{"formula": "Sn2ZrS3Te3", "sg": "P3m1", "xc": "HSE06", "density of states within about 0.2 eV of the Fermi level [states/eV per atom]": 0.146}
{"formula": "Pt5Cd", "sg": "C2/m", "xc": "rVV10", "density of states within about 0.2 eV of the Fermi level [states/eV per atom]": 1.071}
{"formula": "WRu2Si", "sg": "P4/mmm", "xc": "WC", "density of states within about 0.2 eV of the Fermi level [states/eV per atom]": 0.575, "mean Fermi velocity [10⁵ m/s]": 5.263}
{"formula": "Ti5Co", "sg": "P4/mmm", "xc": "r²SCAN", "remark": "doubtful: the cells may be in different spin or electronic states, so their differences needn't come from the stated change", "density of states within about 0.2 eV of the Fermi level [states/eV per atom]": 1.128}
{"formula": "CsZn4BiAs2", "sg": "P4/mmm", "case": "-1% [001] uniaxial strain", "xc": "r²SCAN", "density of states within about 0.2 eV of the Fermi level [states/eV per atom]": 0.067, "energy relative to the unstrained cell [meV/atom]": 0.325, "uniaxial stress, positive in tension [GPa]": -0.427}
{"formula": "ScPdAg", "sg": "I4mm", "xc": "LDA", "density of states within about 0.2 eV of the Fermi level [states/eV per atom]": 0.596, "mean Fermi velocity [10⁵ m/s]": 4.224}
{"formula": "Ti5WZn2", "sg": "I4/mmm", "xc": "vdW-DF3-opt1", "density of states within about 0.2 eV of the Fermi level [states/eV per atom]": 1.376}
{"formula": "NbMo4Pt2Al", "sg": "P-4m2", "case": "using the NbMo4Pt2Cu cell parameters", "xc": "r²SCAN", "density of states within about 0.2 eV of the Fermi level [states/eV per atom]": 0.782}
{"formula": "Ta2Mn", "sg": "I4/mmm", "xc": "HSE03+SOC", "density of states within about 0.2 eV of the Fermi level [states/eV per atom]": 0.273, "mean Fermi velocity [10⁵ m/s]": 7.298}
{"formula": "Y3LuCo4", "sg": "Cm", "case": "at 7.5 GPa", "xc": "optB88-vdW", "density of states within about 0.2 eV of the Fermi level [states/eV per atom]": 0.850}
{"formula": "Sc3As2S", "sg": "Immm", "case": "at 10 GPa", "xc": "HSE06", "density of states within about 0.2 eV of the Fermi level [states/eV per atom]": 0.207}
{"formula": "Cd2Cu", "sg": "P4/mmm", "xc": "r²SCAN", "density of states within about 0.2 eV of the Fermi level [states/eV per atom]": 0.217, "Drude plasma energy (mean over directions) [eV]": 8.444, "Drude plasma energy (in the basal plane) [eV]": 8.524, "Drude plasma energy (along c) [eV]": 8.282, "resistivity times mean free path, ρλ (mean over directions) [10⁻¹⁶ Ω m²]": 10.48, "resistivity times mean free path, ρλ (in the basal plane) [10⁻¹⁶ Ω m²]": 10.32}
{"formula": "LuPd2Ga2", "sg": "I4/mmm", "case": "on the lattice of LuPd2Si2", "xc": "HSE06", "density of states within about 0.2 eV of the Fermi level [states/eV per atom]": 0.437}
{"formula": "AgPdSn", "sg": "R-3m", "xc": "HSE06", "density of states within about 0.2 eV of the Fermi level [states/eV per atom]": 0.318}
{"formula": "Sc4In2C", "sg": "I4/mmm", "xc": "PBEsol", "density of states within about 0.2 eV of the Fermi level [states/eV per atom]": 0.674}
{"formula": "Zr2NiSi2", "sg": "Immm", "xc": "LDA", "density of states within about 0.2 eV of the Fermi level [states/eV per atom]": 0.714}